Relaxed structures from a DFT study of Be on In's site at the P core of the perfect 60° dislocation in InP (F-43m)

They can include metastable forms and reference structures, such as a clean host or a free molecule. Learned potentials proposed many of the starting structures, and made any amorphous part.

The defect in the dipole's cell (BeIn287P288, charge -1), relaxed in r2SCAN:
576
Lattice="19.6787 -20.5315 -0.9592 23.5939 20.5315 0.4259 0 0 16.707" pbc="T T T"
P 23.933 -3.851 -0.064
In 19.047 -2.979 -0.072
In 26.343 -2.992 -0.059
P 16.71 -3.888 0.034
P 21.713 -7.258 0.124
P 29.093 -7.195 0.135
In 24.118 -6.413 0.089
P 31.577 -3.57 0.091
P 21.515 -17.534 0.212
In 23.977 -16.666 0.204
P 24.138 -14.095 0.223
In 26.588 -13.271 0.226
P 26.645 -10.68 0.189
In 21.779 -9.819 0.2
In 29.08 -9.812 0.213
In 16.904 -6.424 0.209
In 31.519 -6.229 0.19
P 11.412 -0.609 0.241
In 16.808 -16.679 0.273
P 16.949 -14.125 0.341
In 19.346 -13.242 0.265
P 19.379 -10.686 0.263
In 14.622 -9.842 0.402
P 14.55 -7.317 0.413
In 34.206 -2.892 0.409
P 12.243 -10.702 0.542
In 11.963 -3.085 0.537
P 42.135 -0.465 0.587
In 37.469 0.441 0.619
In 9.817 -6.475 0.698
P 34.996 -0.413 0.697
P 7.427 -7.305 0.785
P 37.999 2.962 0.773
In 33.45 4.073 0.945
In 35.857 7.317 0.893
In 5.447 -2.96 1.008
P 33.442 6.577 1.006
P 9.68 -4.007 1.067
P 6.023 -0.446 1.137
In 1.318 0.463 1.11
P 31.092 3.188 1.071
In 31.028 10.719 1.117
In 8.575 0.292 1.241
P 9.212 2.835 1.207
In 28.665 7.369 1.181
P 28.631 9.891 1.213
In 11.778 3.576 1.275
P 11.772 6.236 1.251
P 26.317 6.429 1.305
In 14.183 7.196 1.316
P 14.21 9.818 1.254
P 21.494 9.813 1.343
In 16.646 10.667 1.324
In 23.894 10.697 1.312
P 16.73 13.254 1.327
In 26.368 14.159 1.314
P 16.854 2.95 1.437
In 26.448 3.884 1.357
P 19.117 6.387 1.379
In 21.521 7.251 1.369
P 23.969 13.252 1.353
In 19.179 14.092 1.369
P 19.409 16.655 1.437
P 26.604 16.702 1.419
In 21.874 17.543 1.441
P 14.916 -0.565 1.452
P 24.109 2.961 1.466
In 19.259 3.82 1.468
In 17.25 0.397 1.627
P 22.161 -0.465 1.718
P 29.321 -0.42 1.711
In 24.523 0.427 1.707
P 20.278 -3.851 2.041
In 22.659 -2.993 1.999
In 31.42 0.862 2.021
P 27.68 -3.807 2.067
In 15.493 -3.012 2.099
In 30.12 -2.896 2.116
P 25.376 -7.25 2.19
In 20.487 -6.402 2.206
In 27.798 -6.386 2.206
In 20.357 -16.662 2.307
P 20.523 -14.102 2.348
In 22.942 -13.237 2.312
P 22.992 -10.669 2.29
P 30.279 -10.733 2.314
In 25.415 -9.827 2.271
P 18.11 -7.277 2.299
P 32.733 -7.166 2.303
P 17.934 -17.57 2.353
In 15.805 -13.231 2.441
In 18.189 -9.823 2.357
P 15.807 -10.695 2.479
In 13.356 -6.483 2.518
In 35.206 -6.391 2.453
P 13.23 -3.968 2.536
P 35.395 -3.811 2.506
In 11.047 -9.886 2.644
In 37.916 -2.993 2.57
P 11.009 -7.388 2.723
P 38.559 -0.483 2.7
In 41.015 0.432 2.681
In 34.045 0.685 2.828
In 6.35 -6.322 2.885
In 36.949 3.929 2.875
P 6.695 -3.81 3
Be 8.803 -3.215 2.977
P 34.556 3.166 3.011
P 37.01 6.455 2.968
In 32.26 7.386 3.111
P 2.44 -0.429 3.194
In 4.92 0.451 3.229
In 29.916 4.054 3.172
P 32.221 9.893 3.184
P 9.413 -1.03 3.262
P 5.476 2.988 3.25
In 7.993 3.775 3.27
P 8.106 6.367 3.278
P 29.87 6.561 3.253
In 10.569 7.173 3.325
In 13.005 10.737 3.327
In 27.473 10.768 3.313
In 13.485 0.207 3.391
P 13.127 2.81 3.379
P 15.448 6.354 3.42
In 25.123 7.297 3.397
P 17.864 9.804 3.417
P 25.093 9.849 3.391
In 20.285 10.664 3.431
P 27.545 13.307 3.378
In 22.79 14.113 3.445
P 27.647 3.012 3.45
In 15.537 3.76 3.493
In 22.896 3.845 3.542
P 22.744 6.402 3.459
In 17.869 7.225 3.458
P 20.37 13.231 3.454
P 23.022 16.669 3.522
In 25.452 17.583 3.498
P 20.518 2.967 3.574
P 18.539 -0.46 3.756
P 25.759 -0.473 3.83
In 20.91 0.422 3.77
In 28.076 0.499 3.762
P 23.932 -3.851 4.114
In 19.043 -2.978 4.11
In 26.342 -2.993 4.119
P 16.703 -3.882 4.215
P 21.712 -7.258 4.301
P 29.093 -7.195 4.312
In 24.118 -6.413 4.267
P 31.577 -3.571 4.268
P 11.335 -0.691 4.345
P 21.514 -17.534 4.39
In 23.977 -16.664 4.379
P 24.138 -14.094 4.401
In 26.588 -13.272 4.402
In 19.345 -13.242 4.442
P 19.379 -10.686 4.442
P 26.645 -10.68 4.367
In 21.778 -9.819 4.377
In 29.08 -9.812 4.39
In 16.904 -6.417 4.386
In 31.519 -6.229 4.367
In 16.808 -16.679 4.451
P 16.948 -14.125 4.519
In 14.622 -9.844 4.581
P 14.552 -7.319 4.595
In 11.984 -3.13 4.614
In 34.206 -2.893 4.587
P 12.24 -10.7 4.717
P 9.664 -4.053 4.749
In 9.815 -6.533 4.809
P 42.134 -0.465 4.764
In 37.469 0.441 4.796
P 7.416 -7.323 4.946
P 34.995 -0.413 4.874
In 5.453 -2.96 5.032
P 37.999 2.962 4.951
In 33.449 4.072 5.122
In 35.856 7.318 5.072
P 31.091 3.187 5.248
P 33.441 6.576 5.183
P 6.042 -0.454 5.317
In 8.605 0.308 5.264
In 1.318 0.463 5.284
P 9.216 2.847 5.347
In 31.019 10.704 5.285
In 11.783 3.583 5.439
P 11.773 6.239 5.425
In 28.661 7.362 5.354
P 14.21 9.818 5.43
P 28.623 9.882 5.388
In 26.447 3.881 5.532
P 26.314 6.425 5.481
In 14.185 7.197 5.491
In 21.52 7.25 5.544
P 21.494 9.812 5.517
In 16.646 10.667 5.499
In 23.894 10.697 5.483
P 16.73 13.254 5.503
P 23.969 13.252 5.522
In 19.179 14.092 5.545
In 26.368 14.16 5.467
P 14.895 -0.563 5.614
P 16.851 2.946 5.612
P 24.107 2.958 5.642
In 19.256 3.817 5.643
P 19.116 6.385 5.555
P 19.409 16.655 5.614
P 26.607 16.703 5.553
In 21.873 17.544 5.618
In 17.237 0.39 5.794
P 22.16 -0.467 5.893
P 29.321 -0.421 5.888
In 24.522 0.425 5.883
P 20.276 -3.852 6.219
P 27.679 -3.807 6.244
In 22.658 -2.994 6.177
In 31.42 0.862 6.198
In 15.453 -3.011 6.268
In 30.12 -2.897 6.294
In 25.415 -9.827 6.448
P 25.376 -7.25 6.367
In 20.485 -6.403 6.384
In 27.798 -6.387 6.383
P 17.933 -17.569 6.531
In 20.356 -16.662 6.484
P 20.522 -14.102 6.526
In 22.942 -13.236 6.489
P 22.992 -10.669 6.467
P 30.279 -10.734 6.49
In 18.187 -9.822 6.534
P 18.108 -7.276 6.476
P 32.733 -7.166 6.479
In 15.805 -13.231 6.619
In 35.206 -6.392 6.629
P 15.805 -10.695 6.659
In 13.353 -6.48 6.695
P 13.175 -3.966 6.689
P 35.395 -3.811 6.683
In 37.916 -2.992 6.747
In 11.039 -9.874 6.812
P 10.995 -7.367 6.878
P 38.559 -0.482 6.879
In 41.015 0.432 6.859
In 6.296 -6.431 7.048
In 8.806 -3.208 6.991
In 34.045 0.685 7.005
In 36.948 3.929 7.053
P 37.01 6.456 7.146
P 6.386 -3.902 7.163
P 34.556 3.166 7.188
In 29.916 4.054 7.348
In 32.26 7.386 7.286
P 9.519 -0.751 7.438
P 2.446 -0.429 7.367
In 4.921 0.451 7.39
P 5.478 2.985 7.424
In 7.996 3.758 7.432
P 8.109 6.355 7.449
P 29.869 6.561 7.429
P 32.216 9.894 7.358
In 10.569 7.172 7.5
In 13.006 10.737 7.503
In 27.45 10.734 7.488
In 13.546 0.243 7.59
P 13.133 2.832 7.554
P 27.646 3.011 7.626
P 15.452 6.364 7.596
P 22.736 6.393 7.635
In 17.873 7.229 7.634
In 25.114 7.282 7.573
P 17.866 9.808 7.593
P 25.072 9.831 7.567
In 20.288 10.666 7.606
P 20.374 13.232 7.629
P 27.488 13.267 7.552
In 22.795 14.114 7.617
In 15.545 3.773 7.668
In 22.892 3.838 7.718
P 23.038 16.669 7.69
In 25.476 17.582 7.651
P 20.513 2.962 7.751
P 18.531 -0.462 7.927
In 20.904 0.417 7.944
In 28.075 0.499 7.938
P 25.759 -0.474 8.006
P 23.931 -3.853 8.291
In 19.026 -2.981 8.28
In 26.341 -2.994 8.296
In 24.117 -6.415 8.444
P 16.682 -3.881 8.381
P 31.578 -3.571 8.445
P 26.647 -10.684 8.541
P 21.711 -7.258 8.479
P 29.093 -7.196 8.489
In 31.52 -6.229 8.544
P 21.517 -17.537 8.565
In 16.807 -16.678 8.629
In 23.979 -16.665 8.554
P 24.14 -14.095 8.576
In 26.591 -13.276 8.574
In 19.345 -13.241 8.62
P 19.377 -10.685 8.619
In 21.777 -9.819 8.555
In 29.081 -9.813 8.566
In 16.898 -6.416 8.561
P 11.41 -0.636 8.576
P 16.947 -14.124 8.698
In 14.617 -9.841 8.758
P 14.544 -7.314 8.773
In 12.045 -3.089 8.817
In 34.208 -2.892 8.764
P 12.232 -10.69 8.888
P 42.137 -0.467 8.939
In 9.828 -6.601 9.004
In 37.468 0.443 8.974
P 7.412 -7.326 9.125
P 9.776 -4.115 9.124
P 34.995 -0.412 9.052
P 37.998 2.965 9.13
In 35.854 7.325 9.246
In 5.379 -2.939 9.271
In 33.449 4.073 9.298
P 31.091 3.188 9.424
P 33.44 6.578 9.359
P 6.038 -0.449 9.492
In 8.576 0.362 9.499
In 1.32 0.46 9.458
P 9.213 2.883 9.539
In 28.661 7.358 9.531
In 31.018 10.694 9.464
In 11.79 3.593 9.622
P 11.774 6.246 9.603
P 14.211 9.822 9.607
P 28.621 9.879 9.565
In 26.446 3.878 9.709
P 19.115 6.385 9.732
P 26.313 6.422 9.658
In 14.187 7.202 9.668
In 21.519 7.249 9.721
P 21.489 9.811 9.695
In 16.648 10.669 9.676
In 23.888 10.693 9.662
P 23.957 13.249 9.701
P 16.732 13.255 9.68
In 19.181 14.092 9.72
In 26.355 14.153 9.652
P 26.558 16.7 9.747
P 14.916 -0.562 9.807
P 16.853 2.95 9.79
P 24.106 2.956 9.819
In 19.259 3.818 9.82
P 19.415 16.655 9.787
In 21.882 17.542 9.787
In 17.254 0.397 9.977
P 22.157 -0.468 10.068
P 29.321 -0.421 10.065
In 24.52 0.423 10.059
P 20.266 -3.852 10.391
P 27.68 -3.808 10.42
In 22.65 -2.995 10.35
In 31.42 0.862 10.374
P 25.378 -7.254 10.543
In 15.482 -3.011 10.464
In 30.12 -2.897 10.47
P 22.993 -10.671 10.643
In 25.418 -9.831 10.625
In 20.481 -6.403 10.559
In 27.799 -6.388 10.56
P 17.936 -17.572 10.706
In 20.359 -16.664 10.659
P 20.525 -14.104 10.7
In 22.944 -13.237 10.666
P 30.281 -10.73 10.668
In 18.184 -9.82 10.71
P 18.102 -7.273 10.651
P 32.735 -7.164 10.656
In 15.802 -13.227 10.797
P 15.8 -10.689 10.838
In 35.209 -6.391 10.806
In 13.355 -6.47 10.877
P 13.2 -3.951 10.895
P 35.401 -3.811 10.859
In 37.924 -2.994 10.923
In 11.047 -9.891 11.003
In 41.016 0.43 11.034
P 11.007 -7.385 11.083
P 38.561 -0.483 11.053
In 6.292 -6.44 11.234
In 34.045 0.687 11.182
In 36.946 3.938 11.23
In 8.78 -3.182 11.281
P 37.004 6.466 11.324
P 6.375 -3.907 11.354
P 34.555 3.169 11.366
P 2.445 -0.429 11.545
In 29.916 4.053 11.526
In 32.259 7.384 11.465
P 32.218 9.893 11.538
P 9.52 -0.735 11.634
In 4.92 0.455 11.577
P 5.479 2.989 11.602
In 7.994 3.781 11.627
P 8.108 6.371 11.632
P 29.869 6.56 11.607
P 13.135 2.834 11.734
In 10.571 7.176 11.68
P 25.071 9.83 11.744
In 13.007 10.74 11.681
In 27.449 10.73 11.666
P 27.485 13.265 11.731
In 13.549 0.247 11.77
P 27.646 3.01 11.804
In 15.548 3.774 11.847
P 15.451 6.365 11.774
P 22.736 6.393 11.813
In 17.873 7.23 11.811
In 25.115 7.281 11.75
P 17.864 9.808 11.771
In 20.285 10.665 11.785
P 20.369 13.231 11.807
In 22.789 14.112 11.799
In 25.446 17.585 11.85
P 20.514 2.963 11.928
In 22.893 3.838 11.895
P 23.02 16.667 11.875
P 18.539 -0.461 12.109
In 20.91 0.418 12.123
In 28.075 0.498 12.115
P 25.758 -0.474 12.183
P 23.93 -3.853 12.463
In 19.034 -2.98 12.463
In 26.341 -2.994 12.47
In 24.117 -6.415 12.618
P 16.691 -3.88 12.578
P 31.578 -3.57 12.621
P 21.517 -17.537 12.742
In 23.979 -16.664 12.735
P 26.647 -10.684 12.722
In 21.778 -9.82 12.729
In 29.081 -9.813 12.745
P 21.711 -7.259 12.652
P 29.093 -7.195 12.666
In 16.899 -6.416 12.742
In 31.52 -6.229 12.721
In 16.808 -16.679 12.802
P 24.14 -14.094 12.754
In 26.591 -13.276 12.762
In 19.346 -13.242 12.794
P 19.378 -10.686 12.791
P 11.415 -0.628 12.766
P 16.949 -14.125 12.87
In 14.615 -9.833 12.939
In 34.208 -2.892 12.939
P 14.541 -7.304 12.957
In 12.04 -3.085 13.021
P 12.232 -10.684 13.087
P 42.136 -0.466 13.117
In 37.469 0.442 13.148
In 9.829 -6.591 13.198
P 34.996 -0.412 13.227
P 7.414 -7.323 13.307
P 37.999 2.963 13.301
P 9.775 -4.107 13.385
In 35.854 7.331 13.432
In 5.377 -2.937 13.472
In 33.449 4.076 13.477
P 33.441 6.581 13.539
In 1.318 0.46 13.638
P 31.091 3.192 13.603
In 31.02 10.697 13.644
P 6.035 -0.447 13.672
In 8.571 0.367 13.703
P 9.213 2.887 13.722
In 28.662 7.36 13.709
P 28.622 9.881 13.743
In 11.791 3.593 13.804
P 11.775 6.246 13.781
P 26.314 6.424 13.835
In 14.187 7.203 13.847
P 14.211 9.822 13.785
In 23.889 10.694 13.841
In 26.356 14.154 13.836
In 26.447 3.88 13.887
P 19.116 6.386 13.909
In 21.519 7.249 13.899
P 21.49 9.811 13.873
In 16.648 10.67 13.854
P 23.958 13.249 13.88
P 16.732 13.255 13.858
In 19.181 14.092 13.901
P 26.557 16.701 13.93
P 14.919 -0.562 13.982
P 16.854 2.95 13.968
P 24.108 2.958 13.996
In 19.259 3.819 13.998
P 19.415 16.655 13.97
In 21.882 17.542 13.978
P 22.161 -0.467 14.248
P 29.321 -0.419 14.242
In 17.256 0.396 14.156
In 24.523 0.425 14.237
In 22.66 -2.994 14.527
P 20.28 -3.853 14.567
P 27.679 -3.806 14.596
In 30.12 -2.896 14.646
In 31.42 0.865 14.551
P 25.376 -7.25 14.719
In 20.486 -6.404 14.735
In 27.798 -6.386 14.736
In 15.465 -3.011 14.653
In 20.357 -16.662 14.836
In 22.943 -13.237 14.843
P 22.992 -10.669 14.819
P 30.28 -10.733 14.846
In 25.416 -9.827 14.801
P 18.109 -7.278 14.826
P 32.733 -7.166 14.833
P 17.934 -17.57 14.882
P 20.523 -14.103 14.877
In 18.189 -9.824 14.885
In 15.806 -13.231 14.97
P 15.807 -10.695 15.008
In 35.206 -6.391 14.983
P 35.396 -3.811 15.036
In 13.345 -6.452 15.059
P 13.178 -3.933 15.113
In 37.917 -2.993 15.1
In 11.04 -9.856 15.197
P 38.56 -0.483 15.23
In 41.016 0.432 15.212
P 10.993 -7.347 15.296
In 6.297 -6.432 15.422
In 34.045 0.685 15.358
In 36.949 3.929 15.404
P 6.376 -3.903 15.547
P 34.557 3.167 15.541
P 37.011 6.455 15.497
In 8.79 -3.194 15.575
In 32.262 7.393 15.644
P 2.441 -0.427 15.723
In 29.917 4.059 15.704
P 32.22 9.902 15.719
P 9.509 -0.728 15.827
In 4.912 0.454 15.76
P 5.478 2.987 15.78
In 7.998 3.757 15.824
P 8.109 6.355 15.815
P 29.872 6.566 15.786
In 27.452 10.735 15.845
In 13.547 0.238 15.944
P 13.134 2.83 15.914
In 10.569 7.171 15.86
In 25.116 7.284 15.928
P 17.866 9.808 15.948
P 25.074 9.832 15.922
In 13.005 10.737 15.859
P 27.489 13.268 15.911
P 27.648 3.014 15.981
In 15.545 3.774 16.024
P 15.452 6.365 15.951
P 22.738 6.395 15.99
In 17.873 7.23 15.989
In 20.288 10.666 15.963
P 20.374 13.233 15.986
In 22.795 14.115 15.98
In 25.476 17.582 16.049
P 20.515 2.964 16.105
In 22.894 3.84 16.072
P 23.038 16.669 16.06
P 18.539 -0.461 16.289
In 20.91 0.42 16.301
In 28.076 0.501 16.292
P 25.76 -0.472 16.361
